First-principles data

1. S substituting for Rh at the Σ5 (310)[001] symmetric tilt grain boundary in CsCl-type RhAl, substituting on the most open Rh site, one solute atom per 0.84 nm²: r2SCAN meta-GGA (remark: not checked against measurements; the solute relaxes over 1 Å off that site) E_seg relative to a substitutional site in bulk RhAl (negative if bound) -2.00 eV